DFT results

Compound, Space group, System, Method, Mean Fermi velocity [×10⁵ m/s]
hexagonal Ca1 Hg3, P6_3/mmc, after r2SCAN structural relaxation, LAK, 9.20
monoclinic Al13 Os4, C2/m, "r2SCAN-relaxed structure, b < c < a", r2SCAN with spin–orbit coupling, 4.71